First-principles data

When an added Ag atom in Ni2Si (Pnma) (having taken the site of one Ni, which it pushed off) is calculated with r2SCAN, the Ag Bader charge is -0.07 e, the local magnetic moment on Ag is 0 μ_B, the relaxation volume is 25.4 Å^3, the shortest Ag-Si interatomic distance is 2.49 Å and the shortest Ag-Ni interatomic distance is 2.64 Å.
We ran r2SCAN on Ag_Zr in a-Ru$_{50}$Zr$_{50}$ (averaged over sites) (remark: a learned potential made the glass) and found that its q$_{Bader}$(Ag) is -0.43 e, its volume of the Bader basin of Ag is 19.0 Å^3, its Ag magnetic moment is 0 μ_B and its distance between Ag and the closest atom is 2.78 Å.
We ran r2SCAN on the point defect $\mathrm{Ag_{Zr}}$ in B$_{2}$Zr (#191) and found that its Ag Bader charge is 0.27 e, its local magnetic moment on Ag is 0 μ_B, its relaxation volume is 0.9 Å^3, its shortest Ag-B interatomic distance is 2.57 Å and its shortest Ag-Zr interatomic distance is 3.14 Å.
We ran r2SCAN on the point defect $\mathrm{Ag_{C}}$ in CMo (#187) and found that its Ag Bader charge is -0.36 e, its local magnetic moment on Ag is 0 μ_B, its relaxation volume is 15.4 Å^3, its shortest Ag-Mo interatomic distance is 2.40 Å and its shortest Ag-C interatomic distance is 2.80 Å.
When a single interstitial Ag atom in a-HfO$_{2}$ (q = 0, average of the lowest-energy sites of the cells) is calculated with r2SCAN (remark: a learned potential made the glass; an electronic state is unsure), the q$_{Bader}$(Ag) is 0.17 e and the net spin magnetization is 1 μ_B.
When a single interstitial Ag atom in a-AlN (charge state 0, averaged over cells) is calculated with r2SCAN (remark: a learned potential made the glass; charge or spin leaves the guest in some cells), the Bader charge of Ag at the start of migration is -0.08 e, the net spin moment at the initial site of the migration path is 1 μ_B, the d$_{NN}$(Ag) in the initial state of migration is 2.27 Å and the E$_{strain}$(IS) of the amorphous host, migration is 1.12 eV.